Q: What does r2SCAN give for a v<sub>Te</sub> (q = 0) center in Mg<sub>2</sub>CdTeO<sub>6</sub> in R3 (40-atom cell, from the pure elements)?
A: The formation energy is 12.52 eV.

Task: estimate the HSE06 result for a v<sub>O</sub> (q = 0) center (site 1 of 2) in kononovite (NaMgSO<sub>4</sub>F) (32-atom cell, from the pure elements) (remark: doubtful: it includes the strain energy of another functional's geometry).
Answer: formation energy 3.33 eV

Q: What does r2SCAN give for a neutral As vacancy in Ga4AsBi3 in P-43m (32-atom cell, from the pure elements)?
A: The formation energy is 3.16 eV.

Task: estimate the PBEsol result for a v<sub>La</sub> (q = 0) center (site 1 of 2) in La<sub>8</sub>Sb<sub>5</sub>Te in I-4 (28-atom cell, from the pure elements).
Answer: formation energy 1.89 eV

Task: estimate the LDA result for a H<sub>i</sub> (q = 0) center in Hg<sub>6</sub>SeTe<sub>5</sub> in Pm (24-atom cell, from the pure elements) (remark: doubtful: it includes the strain energy of another functional's geometry).
Answer: formation energy 0.65 eV

Q: What does PET-OMat-S (machine-learned potential) give for a v<sub>Pd</sub> (q = 0) center (site 1 of 2) in HfFePd<sub>6</sub> in P6<sub>3</sub>/mmc (32-atom cell, from the pure elements)?
A: The formation energy is 1.73 eV.

Q: What does GAM give for a neutral Pt vacancy (site 2 of 4) in Zr2Pt9Sn in P4/mmm (24-atom cell, from the pure elements) (remark: doubtful: it includes the strain energy of another functional's geometry)?
A: The formation energy is 2.59 eV.

Task: estimate the PET-OMAD-S (machine-learned potential) result for a v<sub>Cu</sub> (q = 0) center in CuSnSb<sub>2</sub> in I-42d (32-atom cell, from the pure elements).
Answer: formation energy 0.43 eV

Q: What does r2SCAN give for a Sc<sub>Ge</sub> (q = 0) center in ScCoNiGe<sub>2</sub> in I-4m2 (25-atom cell, from the pure elements)?
A: The formation energy is 2.01 eV.

Task: estimate the r2SCAN result for a v<sub>S</sub> (q = 0) center (next to 3 Be and 1 Zn) in Be<sub>2</sub>Zn<sub>3</sub>S<sub>3</sub>Se<sub>2</sub> in R3m (40-atom cell, from the pure elements).
Answer: formation energy 4.75 eV

Task: estimate the r²SCAN+rVV10 result for a v<sub>W</sub> (q = 0) center in Ta<sub>2</sub>NbWS<sub>8</sub> in P3m1 (48-atom cell, from the pure elements).
Answer: formation energy 6.16 eV

Q: What does r2SCAN give for a v<sub>Sn</sub> (q = 0) center (next to 2 Ge and 2 Si) in Sn<sub>3</sub>GeSi<sub>2</sub> in I-4m2 (30-atom cell, from the pure elements) (remark: doubtful: it includes the strain energy of another functional's geometry)?
A: The formation energy is 3.57 eV.